Simulation summary

Crystal	Space group	Method	Result
BaCd2O3	No. 59	HSE06	B (HSE06) 97 GPa; modulus of rigidity from HSE06 35 GPa; HSE06 Young's modulus 94 GPa
ZnAlAsS	No. 160	HSE06	B (HSE06) 73 GPa; modulus of rigidity from HSE06 39 GPa; HSE06 Young's modulus 99.7 GPa
AgZnInSe3	No. 8	HSE06+D3	B (HSE06) 60 GPa; modulus of rigidity from HSE06 18 GPa; HSE06 Young's modulus 49 GPa; Debye-averaged speed of sound 1.981 km/s; smallest directional shear modulus 9.3 GPa